formula; functional; remark; result
Pmmn Cu3Al (001)/P-3m1 ZrS2 (0001) junction; r2SCAN+rVV10; this method failed a lab check: work of separation; work per unit area to separate the interface into two free surfaces 0.78 J m-2
Bi(0001) on Ti2N(111) (anti-rutile structure); r2SCAN+rVV10; -; "reversible work per unit area to separate the interface into two free surfaces 1.28 J m-2; wetting angle 0 deg; interface spacing 2.24 angstrom"
Cd (0001) in contact with Ti-terminated Ti2SC (0001); r2SCAN+rVV10; -; "reversible work per unit area to separate the interface into two free surfaces 2.67 J m-2; work of adhesion W_ad (at most 2γ_metal) 0.92 J m-2; wetting angle 0 deg; interface spacing 2.51 angstrom"
Re (0001) in contact with quartz-type GeO2 (0001); r2SCAN+rVV10; this method failed a lab check: a work of adhesion's change between two substrates; "reversible work per unit area to separate the interface into two free surfaces 1.44 J m-2; work of adhesion W_ad (at most 2γ_metal) 1.44 J m-2; wetting angle 123 deg"
P-3m1 Sb2Te (0001)/P21/c La2SiO5 (100) junction; r2SCAN+rVV10; this method failed a lab check: work of separation; work per unit area to separate the interface into two free surfaces 0.38 J m-2
P63/mmc Er(0001) on Fm-3m LaH2(111); r2SCAN+rVV10; -; "work per unit area to separate the interface into two free surfaces 1.65 J m-2; shortest film–substrate distance 2.22 angstrom; contact potential across the interface 0.85 eV"
Pm-3m HfRu(110) on Pnma YScO3(100); r2SCAN+rVV10; this method failed a lab check: work of separation; work per unit area to separate the interface into two free surfaces 2.29 J m-2
Rh(111) on SnO2(110) (rutile structure); r2SCAN+rVV10; this method failed a lab check: a work of adhesion's change between two substrates; "reversible work per unit area to separate the interface into two free surfaces 1.89 J m-2; work of adhesion W_ad (at most 2γ_metal) 1.89 J m-2; wetting angle 107 deg"
Cr (110) in contact with B-terminated ScB2 (0001); r2SCAN+rVV10; -; "reversible work per unit area to separate the interface into two free surfaces 5.91 J m-2; work of adhesion W_ad (at most 2γ_metal) 5.91 J m-2; wetting angle 28 deg; interface spacing 1.67 angstrom"
Sb(0001) on MoB2(10−14) (rhombohedral MoB2 structure); r2SCAN+rVV10; -; "reversible work per unit area to separate the interface into two free surfaces 1.21 J m-2; work of adhesion W_ad (at most 2γ_metal) 0.60 J m-2; wetting angle 0 deg; interface spacing 2.26 angstrom"
Os(0001) on N-ended TaN(10−12) (tungsten carbide structure); r2SCAN+rVV10; -; "reversible work per unit area to separate the interface into two free surfaces 3.08 J m-2; work of adhesion W_ad (at most 2γ_metal) 3.08 J m-2; wetting angle 99 deg; interface spacing 1.66 angstrom"
Pnma BiF3(100) on Fm-3m PbS(111); r2SCAN+rVV10; -; "work per unit area to separate the interface into two free surfaces 0.78 J m-2; shortest film–substrate distance 2.47 angstrom; interface dipole 0.86 eV"